Calculated properties

Formula  System  Functional  Remark  Closest P-Ni approach [Å]  Closest P-Al approach [Å]  P solute Bader net charge [e]  Grain boundary expansion relative to the clean boundary, measured along the boundary normal [Å]
Σ9 (221) symmetric tilt grain boundary about the [11̄0] axis in CsCl-type NiAl with P in place of Al  with 4.06 solute atoms per square nanometre  DFT-r2SCAN  a lower structure may exist; the solute changed the boundary's structure  2.17  2.56  -0.89  -0.09